DFT results

Task: estimate the PBEsol result for tetragonal Ba$_{2}$InAsO$_{6}$ in P4/mmm.
Answer: ρ$_{calc}$ 6.877 g cm⁻³, nearest-neighbor distance averaged over all atoms 2.119 Å, a-axis length 4.080 Å, c-axis lattice parameter 8.130 Å and average distance from the As site to its 2 nearest neighbors 1.746 Å

Task: estimate the PBEsol result for CaZn2P2 in P-3m1 (-2% uniaxial strain along [0001]) (remark: doubtful).
Answer: mean electronic dielectric constant ε$_{∞}$ 11.46 and static refractive index n(0) averaged over directions 3.386

Task: estimate the r2SCAN result for orthorhombic TaZr$_{3}$C$_{2}$Ge$_{2}$ in Cmm2.
Answer: V/N 20 Å3/atom

Q: What does AM05 give for rhombohedral GaAlSe$_{3}$ in R-3c (remark: doubtful: it includes the strain energy of another functional's geometry)?
A: The formation energy is -0.5 eV atom⁻¹.